First-principles data

Q: What does r2SCAN molecular dynamics give for the recoil ejection of Mo from the surface of clean Mo(110) surface after addition of 4.8 N/nm² (0 K, 0.84 nm² cell, one trajectory: Mo kicked outward along the normal with 10.45 eV, 10 Mo-Mo and 2 Mo-N bonds to the surface, 0.94 Å below the topmost atom)?
A: The net upward shift of the molybdenum atom 13.08 fs into the trajectory is 0.58 Å, the net upward shift of the molybdenum atom 23.96 fs into the trajectory is 1.03 Å, the net upward shift of the molybdenum atom 37.92 fs into the trajectory is 1.57 Å, the net upward shift of the molybdenum atom 50.6 fs into the trajectory is 2.01 Å, the net upward shift of the molybdenum atom 67.28 fs into the trajectory is 2.53 Å and the net upward shift of the molybdenum atom 86.92 fs into the trajectory is 3.05 Å.